r2SCAN with the coupling to phonons predicts that orthorhombic ZrGeSi [Cmcm] (spin-orbit: if heavy) has a linear specific heat coefficient γ_el (r2SCAN, incl. any SOC correction) of 1.64 mJ/(mol K²).

r2SCAN meta-GGA gives rhombohedral CdSbO₃ [R3] an E_form of -1.3 eV/atom.

r2SCAN+rVV10, calibrated gives orthorhombic Pt₆Cu₅Sn [Immm] an isomer shift δ(¹¹⁹Sn) of 1.20 mm/s.

r2SCAN meta-GGA gives hexagonal SrZnOTe [P6₃mc] a bulk modulus of 52 GPa.

r2SCAN meta-GGA gives Ba2Bi2O5 [P21/c] a lattice thermal conductivity along the most conductive direction at 300 K (BTE, r2SCAN) of 1.59 W/m·K.

r2SCAN meta-GGA gives the (112̄6) rhombohedral YAl₃Ge₃ surface [R3̄] a work function φ of 3.5 eV.

r2SCAN meta-GGA gives the (012) orthorhombic Fe₂Ni₅Ga surface [Fmmm] a surface energy per unit area of 2.0 J m⁻².

r2SCAN+rVV10 gives tetragonal MgInAlS₄ [P4₁22] a volume of 20 Å³ per atom.

r2SCAN, from the optical spectrum gives Sc2PtGe [Fm-3m] a Drude plasma frequency of 5.09 eV.

r2SCAN meta-GGA predicts that rhombohedral magnesium orthotellurate [R3̄] has a static dielectric constant of 9.

r2SCAN meta-GGA gives cubic MgNi₆ZnN₂ [Fm3̄m] an E_form of -0.2 eV/atom.

r2SCAN meta-GGA gives Sc2CoAl4Si2 [I4/mmm] an E_form of -0.6 eV/atom.

HSE06 hybrid DFT gives MgZnS2 [P-4m2] a theoretical E_g^dir of 3.76 eV, a mass density of 2.99 g/cc and an energy above the convex hull of competing phases of 22 meV per atom.

r2SCAN+DMFT at 600 K with a fixed double counting predicts that monoclinic LiTi₃O₆ [Cm] (double counting: fixed, bands: r2scan, kelvin: 600) has a sensitivity of the electrical resistivity to a factor-of-ten decrease in the assumed scattering rate of 52 %.

HSE06 hybrid DFT predicts that chalcopyrite MgSnP₂ has a κ_ph(300 K) along a from HSE06 Boltzmann transport calculations of 19.20 W/m·K, a lattice thermal conductivity along the b axis at 300 K from the Boltzmann transport equation with HSE06 of 19.20 W/m·K, a c-axis lattice thermal conductivity at 300 K from the Boltzmann transport equation with HSE06 of 22.45 W/m·K, a Λ at κ_cum/κ_L = 0.5 (HSE06 phonon BTE, 300 K) of 263.4 nm, an average isotopically pure lattice thermal conductivity at 300 K (BTE, HSE06) of 21.51 W/m·K and a four-phonon scattering rate normalized to the total rate for heat-carrying phonons at 300 K (BTE at the HSE06 level) of 7.3 %.

r2SCANh predicts that monoclinic Hf₃TiSn₄O₁₂ [Pm] (remark: without LO-TO splitting) has a highest optical phonon frequency at Γ of 780 cm⁻¹.